Calculations on PtTiTaSe6 (Cm) with r2SCAN+rVV10 yield a minimum first-shell distance around Ti of 2.527 Å and a longest Ti–X distance (X = first-shell neighbor) of 2.629 Å.
With r2SCAN, we obtain for W5Ti2 (C2/m) a minimum first-shell distance around Ti of 2.743 Å and a longest Ti–X distance (X = first-shell neighbor) of 3.205 Å.
Calculations on TiZrHf2O8 (C2/m) with HSE06 yield a minimum first-shell distance around Ti of 1.965 Å and a longest Ti–X distance (X = first-shell neighbor) of 2.005 Å.
Calculations on Al6WTi (C2/m) with r2SCAN yield a minimum first-shell distance around Ti of 2.681 Å and a longest Ti–X distance (X = first-shell neighbor) of 2.846 Å.